W2Ga (I4/mcm)
functional: PET-OMat-S (machine-learned potential)
lowest optical phonon at the zone centre (negative if imaginary): 81.13 cm⁻¹

trigonal SnPtTe3S (P3m1)
functional: rVV10
lowest optical phonon at the zone centre (negative if imaginary): 32.24 cm⁻¹